DFT results

With r²SCAN, we obtain for triclinic MnNbO₄ (space group P1̄, #2) a magnetic moment of 0.0 μB/atom. Calculations on the hexagonal Ta₅N₆ (101̄2) surface (space group P6₃/mcm, #193) with r²SCAN (remark: on (10−12), with the saddle 1.11 eV below the gas) yield an energy barrier for dissociating gaseous H₂O on the surface (r²SCAN) of 0.00 eV. With r²SCAN+rVV10, we obtain for a neutral Se vacancy in InSiSe3 (space group P-31m) (Se-rich) a defect formation energy of 2.5 eV. Calculations on Al24TiB7N32 (space group P1) with r²SCAN (remark: the magnetic order is undecided) yield a maximum local magnetic moment of 0.57 μ_B, a μ_0M_s of 0.02 T and an energy advantage of parallel spin alignment over the best alternative arrangement of 0.0 meV per magnetic atom. Calculations on the triclinic Ta₇Nb₈IrC₁₆ (3 0 1) surface (space group P1̄, #2) with r²SCAN yield a workfunction of 3.8 eV. With HSE06, we obtain for monoclinic Cd₂₄Be₇SnO₃₂ (space group Cm, #8) a calculated energy gap of 0.5 eV. With DD-r²SCANH with spin-orbit coupling, we obtain for tetragonal In₂TeS₄ (space group P4₂/mcm, #132) a calculated energy gap of 2.4 eV. Calculations on orthorhombic Ba₁₆Sc₇TiMo₈O₄₈ (space group Fmm2, #42) with Slack's formula on r²SCAN+U's elastic constants yield a κ_lat at 300 K from Slack's equation of 4.8 W m-1 K-1. Calculations on rhombohedral Ca₃TeO₆ (space group R3̄, #148) with HSE06 yield a calculated smallest valence-to-conduction band separation at the same k-point of 5.33 eV, a density of 4.06 g/cc and a formation energy with respect to competing phases of -87 meV atom⁻¹. With HSE06, we obtain for tetragonal AgMg₂InTe₄ (space group I4̄2m, #121) a formation energy per atom of -0.7 eV atom⁻¹. Calculations on NaSc3(H2PO3)6(HPO3)2 (space group P-1) with r²SCAN yield a magnetic moment of 0.0 μB/atom. With r²SCAN, we obtain for NiIr3O6 (space group P2/m) a density of 11.07 g/cc, a formation energy with respect to competing phases of 147 meV atom⁻¹, an atomization energy per atom of 5.10 eV atom⁻¹ and a density of states at the Fermi level of 0.29 per eV per atom. Calculations on Mg2Ag6Ga3 (space group P-1) with r²SCAN yield a volume of 18 Å^3/atom. With r²SCAN, we obtain for the orthorhombic Y₄Pt₃Ga (0 0 1) surface (space group Pmm2, #25) a specific surface energy of 1.0 J/m². Calculations on CaGeN2 (space group I-42d) with r²SCAN yield an incompressibility of 126 GPa. Calculations on the triclinic La₁₂Ga₂₀O₄₇Te (1 1̄ 0) surface (space group P1, #1) with r²SCAN yield a specific surface energy of 1.1 J/m².